DFT results

Crystal	Space group	Functional	Remark	Maximum on-site magnetic moment [μB]	J<sub>s</sub> [T]	Absolute DOS spin polarization at E<sub>F</sub> [%]	Energetic preference for ferromagnetism over the lowest-lying alternative ordering [meV per magnetic atom]
iron boride FeB<sub>3</sub>	P-6m2, No. 187	r2SCAN meta-GGA	-	1.58	0.58	36	22
intermetallic MoCo	P2<sub>1</sub>/m, No. 11	DFT (PBEsol)	the magnetic order is undecided	1.39	0.00	0.00	-2